Calculated properties

Within HSE06 hybrid DFT, CaVZnF$_{6}$ (space group No. 149) is found to have a max. atomic spin moment m$_{s}$ of 2.450 μB.
Within DFT (PBEsol), Sc$_{3}$Rb$_{2}$CuO$_{6}$ (space group No. 12) (remark: doubtful: it relaxed to a cell whose proportions differ from the given one's by over 8%) is found to have a conduction-band effective mass of 0.54 m_e.
HfTiSe$_{4}$ (space group No. 10) (biaxially strained by +1% in the (100) plane) was studied in HSE06+D3(BJ), where its calculated lowest direct band-gap energy E$_{dir}$ equals 0.408 eV, its E(ε) − E(0) equals 2.146 meV/atom and its half-trace of the in-plane stress tensor (compression negative) equals 1.539 GPa.
Within r²SCAN+D3(BJ), MgCaZn$_{3}$Te$_{5}$ (space group No. 44) is found to have a mean electronic dielectric constant ε$_{∞}$ of 6.316 and a n$_{∞}$ (orientational average) of 2.513.
SrLaAgSn (space group F-43m) was studied in HSE06 hybrid DFT, where its compression modulus equals 44 GPa.
Within r²SCAN+D3(BJ), C2F6O3 (space group P-1) (remark: without LO-TO splitting) is found to have a highest Γ-point phonon frequency of 1276 cm-1.
Nb$_{3}$TiMo$_{4}$ (space group No. 123) was studied in DFT (PBEsol), where its elastic stiffness constant C$_{33}$ equals 356.7 GPa, its elastic stiffness constant C$_{44}$ equals 47.53 GPa, its ν$_{H}$ equals 0.362, its polycrystalline P-wave velocity equals 5.796 km/s, its shear sound speed (polycrystalline) equals 2.694 km/s and its Θ$_{D}$ (elastic) equals 358.0 K.
TiAu$_{5}$ (space group No. 65) was studied in CHGNet 0.3.0 (machine-learned potential) (remark: without LO-TO splitting), where its highest Γ-point phonon frequency equals 144 cm-1.
WTa$_{2}$Pt (space group No. 123) (lattice parameters set to WMo$_{2}$Pt values) was studied in DFT (PBEsol), where its calculated band gap equals 0.00 eV.
zirconium disulfide (space group No. 186) was studied in rev-vdW-DF2, where its atomic volume equals 22.8 A^3/atom.
Cr2Pt3 (space group I4/mmm) was studied in PET-OMat-S (machine-learned potential), where its elastic stiffness constant C$_{44}$ equals 112.8 GPa, its ν$_{H}$ equals 0.290, its polycrystalline P-wave velocity equals 4.750 km/s, its shear sound speed (polycrystalline) equals 2.585 km/s and its Θ$_{D}$ (elastic) equals 356.8 K.
NaLaAuBi (space group No. 216) was studied in PET-OMat-S (machine-learned potential), where its E$_{form}$ equals -0.67 eV per atom.
Within HSE06 hybrid DFT, VNi$_{5}$ (space group No. 65) is found to have an atomic volume of 10.7 A^3/atom.
LaScPt$_{2}$Zn (space group No. 119) (+3% biaxial strain in (001), no Poisson relaxation) was studied in DFT (PBEsol), where its minimum optical phonon frequency ω$_{min}$ at the Γ point (imaginary modes negative) equals 61.89 cm-1.
Within optPBE-vdW, GaAl2BSb4 (space group Pm) is found to have a compression modulus of 53 GPa.
Al2PAs (space group P3m1) (+1.5% uniaxial strain along [0001]) was studied in HSE06 hybrid DFT, where its calculated band gap equals 2.36 eV.